{"formula": "AgCl (silver monochloride)", "sg": "R3m", "case": "(11-20) face, 4.2 Å film", "xc": "DFT (PBEsol)", "surface energy σ [J/m^2]": 0.11}
{"formula": "Sc4IrCoNi2", "sg": "R-3m", "case": "(11-20) surface, 11.1 Å film", "xc": "GAM", "remark": "doubtful: it includes the strain energy of another functional's geometry", "surface energy σ [J/m^2]": 1.67}